{"compound": "Si: silicon with 1 B added and 4 Si removed, in charge state −2, structure 3990b1", "method": "PBEsol", "E_rel (start = 0) [eV]": -0.70}
{"compound": "(−111)-oriented slab of monoclinic-phase HfO2 with 2 extra Cl, 2 extra F and 2 extra H (model 073700)", "method": "DFT-r2SCAN", "E_rel (start = 0) [eV]": -3.09}
{"compound": "ZrO2: monoclinic ZrO2 with 2 O, 1 Si and 1 H added, and 1 Zr removed, in charge state −1, structure 802f3d", "method": "PBEsol", "E_rel (start = 0) [eV]": -0.90}
{"compound": "SiC: 4H-SiC with 1 C, 1 O and 1 P added, in charge state −1, structure c2fffb", "method": "PBEsol", "E_rel (start = 0) [eV]": 0.85}
{"compound": "MgO: MgO with 1 B and 2 H added, and 1 Mg removed, in charge state +1, structure d342fe", "method": "PBEsol", "E_rel (start = 0) [eV]": -1.81}
{"compound": "Al2O3: the α-Al2O3(0001) surface with 1 Cl, 1 F and 2 H added, and 1 O removed, structure 90b3b6", "method": "PBEsol", "E_rel (start = 0) [eV]": -1.06}
{"compound": "GaN: the GaN(10−10) surface with 1 Ga and 4 H added, structure 33d813", "method": "PBEsol", "E_rel (start = 0) [eV]": -2.04}